With PBEsol, we obtain for Rb2KNaCu2As2 (Pm) a volume per atom of 27.5 Å³/atom.
With PBEsol, we obtain for YbNiGa (Pnma) a volume per atom of 16.9 Å³/atom.
Calculations on InGa3Al4Sb4As4 (P1) with HSE06 yield a volume per atom of 26.6 Å³/atom.
Calculations on SrMnNiAs2 (I-4m2) with PBEsol yield a volume per atom of 18.4 Å³/atom.